DFT results

We ran r²SCAN+U, by a search for non-collinear orders on CaCu₃GeTc₃O₁₂ (R3̄) and found that its net magnetisation with non-collinear spins allowed is 0.99 μB per formula unit. When Cu₃Mg₄Fe₃Sb₂O₁₅ (P6̄2m) is calculated with r²SCAN+U, the calculated density is 4.97 g cm⁻³ and the E_hull (compound itself excluded from the hull) is 24 meV atom⁻¹. We ran DFT (r2SCAN) on HfSi₂N₄ (R3̄) and found that its calculated minimum vertical gap between the valence and conduction bands is 3.24 eV. We ran hybrid DFT (HSE06) on Ag5Fe3F14 (R-3m) and found that its average volume per atom is 15 A^3/atom.